Computed values

Within SevenNet-l3i5 (machine-learned potential), rhombohedral Al4C3 (R-3m, No. 166) is found to have an enthalpy of formation of -0.16 eV per atom. Experiment gives Al4C3 (R-3m) a formation enthalpy of -208.8 kJ/mol, or -0.3092 eV/atom (298.15 K). the w-BN (10-10) surface (P63mc, No. 186) (11.0 Å thick film) was studied in PBE (remark: doubtful: it includes the strain energy of another functional's geometry), where its E_surf equals 1.97 J/m^2. Within PBEsol+SOC, the Ga3AlP2As2 (010) surface (Cm, No. 8) (9.9 Å thick film) is found to have a CBM depth below vacuum of 4.39 eV. Magnesium substituting for scandium (site 3 of 3) in YSc3AlN5 (Cm, No. 8) (1 out of 9) was studied in PBEsol, where its substitution energy equals 3.36 eV. A 2D form of ordered W0.5Mo0.5O3 (Amm2, No. 38) (1-layer) was studied in rev-vdW-DF2 (remark: doubtful), where its VBM depth below vacuum equals 8.21 eV. Within r²SCAN+rVV10, bismuth substituting for tellurium in Sn2S2SeTe (P3m1, No. 156) (at a (0001) biaxial strain of -0.75% (ordered structure's axes), site fraction 1/4) (remark: doubtful: it includes the strain energy of another functional's geometry) is found to have a substitution energy of 0.16 eV. Within HSE06@PBE, ordered Ge0.5Si0.5O2 (I41md, No. 109) is found to have a calculated band gap Eg of 4.99 eV. Within PBEsol, the (010) surface of BaSrZn2O2S2 (Amm2) (5.8 Å film) is found to have an avg. NN distance rNN of 2.180 Å, a z_max − z_min of the slab's atomic positions of 4.369 Å and a minimum interatomic distance of 1.827 Å. the MgGeN2 (11-20) surface (P3m1, No. 156) (8.0 Å thick film) was studied in PBE+D3, where its CBM depth below vacuum equals 4.01 eV. Nitrogen substituting for oxygen (next to 2 Mg and 4 Zn) in ordered Mg0.5Zn0.5O (Pmmn, No. 59) (biaxial ε∥ = -2% on (010), doping level 1/16) was studied in PBEsol, where its unit-cell parameter a equals 2.948 Å, its cell length b equals 4.320 Å, its lattice parameter c equals 5.867 Å, its mean dopant-site bond length (CN = 6) equals 2.083 Å and its relative change in volume per atom equals -0.059 %. Zirconium substituting for lanthanum (15-fold site) in LaSi (Cmcm, No. 63) (with 12.5% zirconium) was studied in PBE, where its N(E) within ~0.4 eV of EF equals 0.692 states/eV per atom. YRu3Si2 (P6/mmm, No. 191) was studied in PBEsol, where its average volume per atom equals 15.7 Å³ per atom.